DFT results

## clean silicon (100) with p(2×2) buckled dimers versus amorphous SiO2 with OH groups at a density of 4.1 nm⁻², initial uptake of Si2H6 with no inhibitor, precursor at 10 Pa
transition-state theory on HSE06-D3(BJ)//r2SCAN+rVV10 (no better than guessing on published processes) results
remark: r2SCAN+rVV10 missed its lab check on sticking probabilities; first steps on ideal surfaces, not a film's selectivity; one patch of a glass that a learned potential made; the slab has a lower form; this approach missed its lab check on selectivity
common logarithm of the uptake rate on bare Si normalized to that on SiO2 at 400 °C: 11.3